{"formula": "Nb-Co-Ga compound NbCo4Ga", "sg": "F-43m", "xc": "DFT-r2SCAN", "reflectivity for light of wavelength 450 nm [%]": 55, "reflectivity for light of wavelength 550 nm [%]": 57, "reflectivity for light of wavelength 633 nm [%]": 60, "reflectivity for light of wavelength 650 nm [%]": 61}
{"formula": "Hf-Zn-Ga compound HfZnGa", "sg": "C2/m", "xc": "DFT-r2SCAN", "reflectivity for light of wavelength 450 nm [%]": 48, "reflectivity for light of wavelength 550 nm [%]": 48, "reflectivity for light of wavelength 633 nm [%]": 48, "reflectivity for light of wavelength 650 nm [%]": 48}
{"formula": "YAlSi (yttrium aluminum silicide)", "sg": "Cmcm", "xc": "DFT-r2SCAN", "reflectivity for light of wavelength 450 nm [%]": 53, "reflectivity for light of wavelength 550 nm [%]": 51, "reflectivity for light of wavelength 633 nm [%]": 52, "reflectivity for light of wavelength 650 nm [%]": 52}
{"formula": "Hf4C2Te", "sg": "R-3m", "xc": "DFT-r2SCAN", "reflectivity for light of wavelength 450 nm [%]": 34, "reflectivity for light of wavelength 550 nm [%]": 39, "reflectivity for light of wavelength 633 nm [%]": 48, "reflectivity for light of wavelength 650 nm [%]": 52}
{"formula": "Sr-Ag-Au-Sn compound Sr2AgAu3Sn4", "sg": "P-4m2", "xc": "DFT-r2SCAN", "reflectivity for light of wavelength 450 nm [%]": 47, "reflectivity for light of wavelength 550 nm [%]": 42, "reflectivity for light of wavelength 633 nm [%]": 51, "reflectivity for light of wavelength 650 nm [%]": 54}
{"formula": "Rh6IrCu", "sg": "C2/m", "xc": "DFT-r2SCAN", "reflectivity for light of wavelength 450 nm [%]": 76, "reflectivity for light of wavelength 550 nm [%]": 80, "reflectivity for light of wavelength 633 nm [%]": 82, "reflectivity for light of wavelength 650 nm [%]": 82}
{"formula": "Y-Co-Ir compound Y2CoIr", "sg": "Fm-3m", "xc": "DFT-r2SCAN", "reflectivity for light of wavelength 450 nm [%]": 47, "reflectivity for light of wavelength 550 nm [%]": 50, "reflectivity for light of wavelength 633 nm [%]": 57, "reflectivity for light of wavelength 650 nm [%]": 57}
{"formula": "Zr-Cu-Al compound ZrCu2Al4", "sg": "P21/m", "xc": "DFT-r2SCAN", "reflectivity for light of wavelength 450 nm [%]": 58, "reflectivity for light of wavelength 550 nm [%]": 55, "reflectivity for light of wavelength 633 nm [%]": 54, "reflectivity for light of wavelength 650 nm [%]": 54}
{"formula": "LaRh2GeSb", "sg": "P4/nmm", "xc": "DFT-r2SCAN", "reflectivity for light of wavelength 450 nm [%]": 43, "reflectivity for light of wavelength 550 nm [%]": 40, "reflectivity for light of wavelength 633 nm [%]": 47, "reflectivity for light of wavelength 650 nm [%]": 48}
{"formula": "Na3Cl (sodium chloride)", "sg": "P4/mmm", "xc": "r²SCAN+rVV10", "reflectivity for light of wavelength 450 nm [%]": 73, "reflectivity for light of wavelength 550 nm [%]": 76, "reflectivity for light of wavelength 633 nm [%]": 71, "reflectivity for light of wavelength 650 nm [%]": 70}
{"formula": "Pd-Au-Zn compound PdAu8Zn2", "sg": "C2/m", "xc": "DFT-r2SCAN", "reflectivity for light of wavelength 450 nm [%]": 51, "reflectivity for light of wavelength 550 nm [%]": 63, "reflectivity for light of wavelength 633 nm [%]": 71, "reflectivity for light of wavelength 650 nm [%]": 73}
{"formula": "SrLaNi2P2 (strontium lanthanum nickel phosphide)", "sg": "P-3m1", "xc": "DFT-r2SCAN", "reflectivity for light of wavelength 450 nm [%]": 30, "reflectivity for light of wavelength 550 nm [%]": 46, "reflectivity for light of wavelength 633 nm [%]": 50, "reflectivity for light of wavelength 650 nm [%]": 49}
{"formula": "Ca-Ag-Ga compound Ca5Ag2Ga", "sg": "I4/mcm", "xc": "DFT-r2SCAN", "reflectivity for light of wavelength 450 nm [%]": 67, "reflectivity for light of wavelength 550 nm [%]": 67, "reflectivity for light of wavelength 633 nm [%]": 68, "reflectivity for light of wavelength 650 nm [%]": 68}
{"formula": "L10 CoNi", "sg": "P4/mmm", "xc": "DFT-r2SCAN", "reflectivity for light of wavelength 450 nm [%]": 63, "reflectivity for light of wavelength 550 nm [%]": 63, "reflectivity for light of wavelength 633 nm [%]": 64, "reflectivity for light of wavelength 650 nm [%]": 65}
{"formula": "Sr-Mg-Ag-In compound SrMgAg4In2", "sg": "R-3m", "xc": "DFT-r2SCAN", "reflectivity for light of wavelength 450 nm [%]": 64, "reflectivity for light of wavelength 550 nm [%]": 56, "reflectivity for light of wavelength 633 nm [%]": 74, "reflectivity for light of wavelength 650 nm [%]": 76}
{"formula": "La2Ni6ZnGe", "sg": "C2/m", "xc": "DFT-r2SCAN", "reflectivity for light of wavelength 450 nm [%]": 52, "reflectivity for light of wavelength 550 nm [%]": 60, "reflectivity for light of wavelength 633 nm [%]": 63, "reflectivity for light of wavelength 650 nm [%]": 64}
{"formula": "Hf-Ti-Mo-Zn compound HfTiMoZn", "sg": "P4mm", "xc": "DFT-r2SCAN", "reflectivity for light of wavelength 450 nm [%]": 52, "reflectivity for light of wavelength 550 nm [%]": 47, "reflectivity for light of wavelength 633 nm [%]": 48, "reflectivity for light of wavelength 650 nm [%]": 50}
{"formula": "ZrInSb (zirconium indium antimonide)", "sg": "P4/nmm", "xc": "r²SCAN+rVV10", "reflectivity for light of wavelength 450 nm [%]": 60, "reflectivity for light of wavelength 550 nm [%]": 58, "reflectivity for light of wavelength 633 nm [%]": 64, "reflectivity for light of wavelength 650 nm [%]": 63}
{"formula": "Ba-Pd compound Ba2Pd7", "sg": "R-3m", "xc": "DFT-r2SCAN", "reflectivity for light of wavelength 450 nm [%]": 50, "reflectivity for light of wavelength 550 nm [%]": 53, "reflectivity for light of wavelength 633 nm [%]": 51, "reflectivity for light of wavelength 650 nm [%]": 52}
{"formula": "C15 HoRh2", "xc": "DFT-r2SCAN", "reflectivity for light of wavelength 450 nm [%]": 61, "reflectivity for light of wavelength 550 nm [%]": 61, "reflectivity for light of wavelength 633 nm [%]": 69, "reflectivity for light of wavelength 650 nm [%]": 69}
{"formula": "YIrAl", "sg": "Pnma", "xc": "DFT-r2SCAN", "reflectivity for light of wavelength 450 nm [%]": 55, "reflectivity for light of wavelength 550 nm [%]": 47, "reflectivity for light of wavelength 633 nm [%]": 53, "reflectivity for light of wavelength 650 nm [%]": 54}
{"formula": "K-Sr-Pd compound KSrPd4", "sg": "F-43m", "xc": "DFT-r2SCAN", "reflectivity for light of wavelength 450 nm [%]": 52, "reflectivity for light of wavelength 550 nm [%]": 52, "reflectivity for light of wavelength 633 nm [%]": 55, "reflectivity for light of wavelength 650 nm [%]": 58}
{"formula": "Ti2SbSe6", "sg": "C2/m", "xc": "r²SCAN+rVV10", "reflectivity for light of wavelength 450 nm [%]": 31, "reflectivity for light of wavelength 550 nm [%]": 29, "reflectivity for light of wavelength 633 nm [%]": 34, "reflectivity for light of wavelength 650 nm [%]": 34}
{"formula": "AlTa7N8 (aluminum tantalum nitride)", "sg": "Fm-3m", "xc": "DFT-r2SCAN", "reflectivity for light of wavelength 450 nm [%]": 74, "reflectivity for light of wavelength 550 nm [%]": 81, "reflectivity for light of wavelength 633 nm [%]": 84, "reflectivity for light of wavelength 650 nm [%]": 84}
{"formula": "Sc-Pd-Ga compound Sc3Pd2Ga4", "sg": "C2/m", "xc": "DFT-r2SCAN", "reflectivity for light of wavelength 450 nm [%]": 43, "reflectivity for light of wavelength 550 nm [%]": 50, "reflectivity for light of wavelength 633 nm [%]": 54, "reflectivity for light of wavelength 650 nm [%]": 55}
{"formula": "W-Pt compound WPt8", "sg": "I4/mmm", "xc": "DFT-r2SCAN", "reflectivity for light of wavelength 450 nm [%]": 71, "reflectivity for light of wavelength 550 nm [%]": 69, "reflectivity for light of wavelength 633 nm [%]": 69, "reflectivity for light of wavelength 650 nm [%]": 70}
{"formula": "Nb-In compound Nb3In", "sg": "P4/mmm", "xc": "DFT-r2SCAN", "reflectivity for light of wavelength 450 nm [%]": 52, "reflectivity for light of wavelength 550 nm [%]": 61, "reflectivity for light of wavelength 633 nm [%]": 58, "reflectivity for light of wavelength 650 nm [%]": 58}
{"formula": "V-Fe compound V4Fe", "sg": "C2/m", "xc": "DFT-r2SCAN", "reflectivity for light of wavelength 450 nm [%]": 55, "reflectivity for light of wavelength 550 nm [%]": 58, "reflectivity for light of wavelength 633 nm [%]": 61, "reflectivity for light of wavelength 650 nm [%]": 61}
{"formula": "ScZrPdAu", "sg": "F-43m", "xc": "DFT-r2SCAN", "reflectivity for light of wavelength 450 nm [%]": 27, "reflectivity for light of wavelength 550 nm [%]": 39, "reflectivity for light of wavelength 633 nm [%]": 56, "reflectivity for light of wavelength 650 nm [%]": 58}
{"formula": "Sr-Zn-Al compound Sr3Zn2Al4", "sg": "C2/m", "xc": "DFT-r2SCAN", "reflectivity for light of wavelength 450 nm [%]": 51, "reflectivity for light of wavelength 550 nm [%]": 53, "reflectivity for light of wavelength 633 nm [%]": 56, "reflectivity for light of wavelength 650 nm [%]": 55}
{"formula": "Mg-Rh-Ga compound Mg2RhGa", "sg": "P63/mmc", "xc": "DFT-r2SCAN", "reflectivity for light of wavelength 450 nm [%]": 55, "reflectivity for light of wavelength 550 nm [%]": 56, "reflectivity for light of wavelength 633 nm [%]": 52, "reflectivity for light of wavelength 650 nm [%]": 53}
{"formula": "BaAg2Sb2", "sg": "P4/nmm", "xc": "r²SCAN+rVV10", "reflectivity for light of wavelength 450 nm [%]": 46, "reflectivity for light of wavelength 550 nm [%]": 39, "reflectivity for light of wavelength 633 nm [%]": 35, "reflectivity for light of wavelength 650 nm [%]": 33}